DFT results

Q: What does ωB97M-V/SMD//B3LYP-D4 with no outer waters give for the aqueous conversion of [Ti(C2H3O2)(H2O)5]²⁺ (pentagonal bipyramidal, doublet, ligand bound by 2 carboxyl O) to [Ti(C2H3O2)(H2O)5]²⁺ (octahedral, doublet, ligand bound by 1 carboxyl O) (ligand, in any protonation state: acetate) (remark: not checked against measurements)?
A: The ΔG° at 25 °C is 0.8 kJ mol⁻¹.

Task: estimate the rev-vdW-DF2 result for SiH3SiH2 on the Si-terminated (110) surface of Mo3Si precovered with 4.4 Cl/nm² (1.35 nm² of surface per periodic cell) (remark: the layer rearranges into a higher form than its reference, and a lower one may exist; an adsorbate has partly split; an adsorbed state may be short-lived).
Answer: minimum Si-Si bond length between adsorbate and surface 2.31 Å, shortest Si–Mo bond length between adsorbate and surface 2.52 Å, shortest H–Mo bond length between adsorbate and surface 1.81 Å, maximum Si–H bond distance in the adsorbate 1.72 Å and d(Si–Si) in the adsorbate 2.70 Å

Q: What does LC-ωPBE-D3(BJ)/SMD//B3LYP-D4 give for the aqueous cleavage of the Ge-Si bond of GeH(SiH3)(OH)-SiH3 (a cluster model of SiGe) by NH2O⁻ (3 further explicit waters, etchant at 1 mol/L, direct path with no adduct) (remark: this method missed its lab check; no saddle was found, so a constrained structure stands in for it)?
A: The Gibbs energy at 25 °C of transition state 1 (Ge–O formation with Ge–Si scission) with respect to the infinitely separated reactants is 98.8 kJ mol⁻¹.

Q: What does r2SCAN-D4/SMD//B3LYP-D4 with no outer waters give for the aqueous conversion of [RuO2(C4H4O6)(H2O)] (trigonal bipyramidal, triplet, ligand bound by 1 alcohol O and 1 carboxyl O, protonated at alcohol O and carboxyl O) to [RuO2(C4H4O6)(H2O)2] (octahedral, triplet, ligand bound by 1 alcohol O and 1 carboxyl O, protonated at alcohol O and carboxyl O) (balanced by liquid water; ligand, in any protonation state: L-tartrate) (remark: not checked against measurements)?
A: The ΔG° at 25 °C is 8.4 kJ mol⁻¹.